DFT results

ScAuAg, (100)-oriented film, thickness: approx. 9 Å; mTASK; near-Fermi-level density of states (DOS, window half-width ≈ 0.2 eV): 0.451 states/eV per atom
NbAuAl [P-6m2]; DFT (PBEsol); volume per atom: 16.6 Å³ per atom
Zr4Co7Ge3Si3 [R3m]; r2SCAN+rVV10; near-Fermi-level density of states (DOS, window half-width ≈ 0.4 eV): 0.497 states/eV per atom
Cs2MgSnTe4 [I-42m], Rb substituting for Cs, 1 in 8; HSE06 hybrid DFT; substitution energy E_sub: 0.09 eV
CoNi2Ga3 [P4/mmm], Mn substituting for Co, 1 in 4; r2SCAN meta-GGA; substitution energy E_sub: 0.08 eV
Ti2NbSn [Fm-3m], Al substituting for Sn, 1 in 8; DFT (PBEsol); near-Fermi-level density of states (DOS, window half-width ≈ 0.4 eV): 0.793 states/eV per atom
SrYAuSe3 [Cmcm]; r2SCAN+D3(BJ); calculated widest gap in the density of states around EF: 1.585 eV; calculated gap between the highest occupied and lowest unoccupied levels: 1.585 eV
IrAl3 [Cmcm], (001) surface, 4.2 Å thick layer; r2SCAN meta-GGA; vacuum work function: 4.42 eV
RuIrCo [I4mm], Pd-on-Ru substitution, on 1 of 9 sublattice sites; r2SCAN+rVV10; near-Fermi-level density of states (DOS, window half-width ≈ 0.4 eV): 1.099 states/eV per atom; degree of spin polarisation around EF: -11.65 %; net μ_spin per cell: 17.88 μ_B; max. atomic spin moment ms: 1.854 μ_B
beta-bismuth tantalate, Ge-on-Bi substitution (site 2 of 2), on 1 of 4 sublattice sites; DFT-LDA; net μ_spin per cell: 1 μ_B; max. atomic spin moment ms: 0.453 μ_B
IrPt [R-3m], (10-11) surface, 4.7 Å thick layer; MGGAC; calculated E_gap: 0.00 eV
HCoOCl [P63mc]; DFT (PBEsol); max. atomic spin moment ms: 2.524 μ_B
NbV3Ir4 [I4/mmm]; BEEF-vdW (remark: doubtful: it includes the strain energy of another functional's geometry); heat of formation: -0.47 eV/atom
Y5Ag [P4/mmm], (110) surface, 5.0 Å thick layer; MACE-MPA-0 (machine-learned potential); surface energy: 0.86 J m-2
SrIrGaO6 [P312], Pb-on-Ga substitution, on 1 of 6 sublattice sites; HSE03 (remark: doubtful: this method may have relaxed the cell to another structure than the given one); near-Fermi-level density of states (DOS, window half-width ≈ 0.4 eV): 0.342 states/eV per atom
chromium disilicide (CrSi2) [Fddd], (010) surface, 9.5 Å thick layer; DFT (PBEsol); surface energy: 2.30 J m-2